DFT results

With a mean-field microkinetic model on r²SCAN+rVV10//rev-vdW-DF2 (worse than guessing on published processes), we obtain for thermal ALD of CoSi2 on Si-terminated CoSi2(111) from Co2(CO)8, then SiH3CH3 (doses: 10 Pa for 2 s then 100 Pa for 10 s, with 5 s purges) (remark: this model missed its lab check; growth from the precursor alone may be false; the model has no sink for the precursor's carbon, so any that stays limits growth; saturation is unsure, as dense layers rebuild the surface; no growth of CoSi2, with solid SiC favoured; that may be false, as this functional puts deposition too far uphill) a net GPC (Co, 100 °C) of 0.00 atoms/nm² and a net GPC (Si, 100 °C) of 0.00 atoms/nm².
Calculations on thermal AB-cycle ALD of CoSi (A = CoCl$_{2}$, B = SiH$_{2}$I$_{2}$) on Co/Si-terminated CoSi(100) (doses: 10 Pa for 2 s then 100 Pa for 10 s, with 5 s purges) with a mean-field microkinetic model on rev-vdW-DF2 (worse than guessing on published processes) (remark: this model missed its lab check; growth from the precursor alone may be false; some by-products' volatility is assumed; whether it grows is reversed if a metal atom can join or leave the film with one halogen; no growth of CoSi; that may be false, as this functional puts deposition too far uphill; growth may be false, as a reactant would probably just condense) yield a net GPC (Co, 100 °C) of 0.046 atoms/nm² and a net GPC (Si, 100 °C) of 0.092 atoms/nm².